Simulation summary

gaseous SiMe2(CH2Ph) (name: (benzyl)dimethylsilicon) was studied in ωB97M-V//ωB97X-D3(BJ) (remark: not checked against measurements), where its adiabatic ionisation energy to the rearranged cation equals 5.65 eV.

aqueous Si–N bond cleavage in Si(OH)3-N(SiH3)2 (Si3N4 cluster model) by H2O with the assistance of H3PO4 (explicit solvation by 3 further H2O, 1 mol dm⁻³ etchant, by an associative mechanism) was studied in ωB97M-V/C-PCM//B3LYP-D4 (remark: this method missed its lab check; the change with temperature is unreliable; ωB97M-V's Si-N barriers are far below those from measured etch rates), where its base-10 logarithm of the per-bond Eyring rate in s⁻¹ at 80 °C and an etchant concentration of 1 mol L⁻¹ equals 0.0 and its base-10 logarithm of the per-bond Eyring rate in s⁻¹ at 160 °C and an etchant concentration of 1 mol L⁻¹ equals 0.3.